First-principles data

compound  symmetry  functional  result
LiMgPO4 (lithium magnesium phosphate)  Pnma, No. 62  r²SCAN  calculated density 3.01 g/cm³; formation energy with respect to competing phases -19 meV per atom; cohesive energy (E_coh) 5.35 eV per atom
Cu2Ga2Te3S  C2, No. 5  r2SCAN+rVV10  total magnetic moment per atom 0.00 μ_B/atom